First-principles data

1. In_4 cluster on the clean TiC(100) surface, energetically best mounded or standing shape: r2SCAN+rVV10 shortest In-In internuclear distance in the cluster 2.99 angstrom, shortest interatomic distance to C in the surface 2.26 angstrom, total Bader charge of the cluster 0.67 e, ms of the cluster (Hirshfeld, net) 0.2 μB, cluster/support interaction energy with the isolated cluster kept at its adsorbed geometry (positive for attraction) 5.10 eV
2. elementary step Ir(CH₂CHCH₂)₃* → Ir(CH₂CHCH₂)₂(CH₂CCH₂)* + H* on NH-covered Ir(111) with 5.6 preadsorbed NH per nm², in-plane cell area 1.61 nm²: RPBE//rev-vdW-DF2 (remark: the layer has a lower arrangement that the search missed; the search may have missed a lower arrangement of the layer; any barrier to entering the layer is left out) ETS relative to the gas-phase reactant 1.77 eV
3. added fluorine atom in amorphous Ta₅₀Si₂₀N₃₀, in one cell, at the highest saddle of the easiest endless path, with nearby atoms Ta 2.11, Ta 2.17, N 2.31, N 2.37, Ta 2.40, Ta 2.48, Ta 2.65 Å away, without zero-point energy: RPBE on rescaled r2SCAN geometries (remark: not checked against measurements; for H in metallic glasses such barriers are mostly above the measured ones; a learned potential made the glass) activation energy Qp for permeation from gaseous F₂ on a per-atom basis -0.74 eV
4. α-cristobalite SiO₂(101) at a hydroxyl coverage of 4.9 nm⁻² (one OH per silanol Si), reaction O-H* + SiH3Cl → O-SiH3* + HCl (first ligand exchange), in-plane supercell area of 1.63 nm²: rev-vdW-DF2//r2SCAN+rVV10 (remark: not checked against measurements) E_ads before reaction (negative = bound) -0.36 eV, reaction energy from separated reactants to separated products 0.00 eV, energy of the separated products relative to the separated reactants for the best site identified -0.12 eV, E(adsorbed products before desorption) − E(separated reactants) -0.30 eV, gaseous product desorption energy 0.30 eV
5. bare hexagonal La₂O₃(0001) surface, Ru atom (bonded to 4 O, and to O of the surface) of intact adsorbed RuO4, surface coverage 0.83 nm⁻²: r2SCAN ΔSCF on r2SCAN+rVV10 geometries (remark: its lab check passed, but had no case like this; its calibration, in a metal, may not carry over; a little less sure, as it converged slowly; functionals disagree widely; less sure for a transition metal in a compound) Ru 3d5/2 binding energy (referenced to the vacuum level of the adsorbate-free surface, calibrated to one measured line) 291.18 eV
6. amorphous indium gallium oxide with an atomic In:Ga ratio of 2:1, O atom (bonded to 1 In and 2 Ga; 2.85 Å from the defect) at an O vacancy with one H 4.4 Å away (charge +1; as H on metal; the missing O was bonded to 1 In and 2 Ga; the metals nearest to the vacant site are Ga at 2.1 Å, Ga at 2.5 Å, In at 2.7 Å, In at 3.1 Å and Ga at 3.2 Å): HSE06 on r2SCAN geometries (remark: such values missed their lab check; a learned potential made the glass) oxygen-17 quadrupolar coupling C_Q 5.87 MHz
7. 2H-tungsten diselenide (P6₃/mmc), defect pair of a P-for-Se substitution and a Mo-for-W substitution, 2H polytype, at the measured lattice, charge -1, atom: Mo with 1 P at 2.44 Å and 5 Se at 2.52 to 2.53 Å, part of the defect: HSE06 ΔSCF on r2SCAN geometries (remark: such values missed their lab check, which had only other elements) Mo 3d XPS chemical shift vs. Mo on the W site (q = 0) -0.60 eV
8. amorphous gallium zinc oxide with an atomic Ga:Zn ratio of 5:1, metal atom (of those within 4 Å) whose 1s level changes most at interstitial H (charge +1): r2SCAN meta-GGA (remark: such values missed their lab check; a learned potential made the glass; some sites include a lasting rearrangement of the glass) ⟨abs(C_Q)⟩ of ⁶⁷Zn over 3 sites bonded to 5 O 13.3 MHz, ⁷¹Ga nuclear quadrupole coupling constant C_Q (mean absolute value, 22 sites with Ga in that position) 19.9 MHz, lower end of the range of unsigned ⁷¹Ga quadrupole couplings C_Q at 22 such gallium sites 10.0 MHz, highest gallium-71 quadrupolar coupling magnitude C_Q across 22 sites where the atom is gallium 32.8 MHz, standard deviation (1σ) of the magnitude of the ⁷¹Ga quadrupolar coupling constant C_Q over 22 sites where that atom is Ga 6.4 MHz, mean magnitude of the ⁷¹Ga quadrupole coupling constant C_Q over the 16 sites bonded to 4 O 21.2 MHz
9. gaseous PH2(OH), name: hydroxyphosphine: G0W0@ωB97X-D3(BJ)//ωB97X-D3(BJ) (remark: not checked against measurements) binding energy of occupied level 6, counted from the highest, with levels of like energy grouped 21.1 eV, binding energy of occupied level 7, counted from the highest, with levels of like energy grouped 32.2 eV
10. polar orthorhombic (Pca21) Hf0.5Zr0.5O2 with Sn on 6.25% of the cation sites, (111) film at +2% biaxial strain, one quasi-random Hf15Zr15Sn2O64 cell, uniform polarization reversal through the tetragonal structure: r2SCAN meta-GGA (remark: not checked against measurements) transition-state energy for polarization switching, relative to the initial polar state 46.5 meV per formula unit, ΔE(reversed − initial), same dopant site occupancy 5.6 meV per formula unit, spontaneous polarization Ps (half the switched charge along c) 41.8 μC cm⁻²
11. perovskite CaTiO3 with 6 Sr for Ca and 6 Zr for Ti in 8 formula units, one quasi-random cell, stress-free, space group P1: r2SCAN+rVV10 (remark: not checked against measurements) average length of the bonds to calcium 2.458 angstrom, shortest nearest-neighbour bond length at Ca sites 2.341 angstrom, effective coordination number of Ca 6, largest calcium shift from the ideal position 0.37 angstrom, average length of the bonds to strontium 2.677 angstrom, shortest nearest-neighbour bond length at Sr sites 2.456 angstrom
12. amorphous In-Ga-Zn oxide (In:Ga:Zn = 5:1:6), Zn atom (bonded to 4 O; 2.53 Å from the defect) at interstitial H (charge +1; as a hydroxyl; nearest metals In at 2.4 Å, Zn at 2.5 Å, In at 2.6 Å, In at 2.7 Å and In at 3.0 Å): LAK on r2SCAN geometries (remark: such values missed their lab check; a learned potential made the glass) QCC C_Q for Zn-67 16.6 MHz
13. amorphous gallium zinc oxide with an atomic Ga:Zn ratio of 1:5, Zn atom (bonded to 4 O; 2.56 Å from the defect) at interstitial H (charge +1; as a hydroxyl; nearest metals Zn at 2.4 Å, Zn at 2.6 Å, Zn at 3.1 Å, Ga at 3.1 Å and Zn at 3.1 Å): LAK on r2SCAN geometries (remark: such values missed their lab check; a learned potential made the glass) QCC C_Q for Zn-67 17.4 MHz
14. amorphous InGaZnO_x (In/Ga/Zn molar ratio 4/1/1), O atom (bonded to 3 In at 2.08 Å), non-defective cell, melt-quench realization 7: r2SCAN with semicore states (remark: such values missed their lab check; a learned potential made the glass) oxygen-17 quadrupolar coupling C_Q 5.63 MHz
15. clean (110)-oriented GaAs surface, reaction GeH4(g) → GeH3* + H* (dissociative adsorption; GeH3 goes to the Ga atom and H to the As atom) at two bonded surface atoms (bare Ga and bare As), A = 1.35 nm² per surface cell: rev-vdW-DF2//r2SCAN+rVV10 (remark: r2SCAN+rVV10 missed its lab check on barriers) activation barrier from the adsorbed state 1.12 eV, transition-state energy relative to the separated reactants 0.83 eV, activation energy of the reverse reaction 0.80 eV, maximum uphill energy along the reaction pathway, from any state to any later one 1.12 eV
16. elementary reaction SiCl₄* → SiCl₃* + Cl* on Si-terminated WSi₂(112) (tetragonal phase) at a preadsorbed Si coverage of 14.5 nm⁻², in-plane cell area 1.24 nm²: rev-vdW-DF2 (remark: this method missed its lab check on clean surfaces' barriers; the search may have missed a lower arrangement of the layer; the saddle is mainly another motion than the bond's breaking) ETS relative to the gas-phase reactant 0.00 eV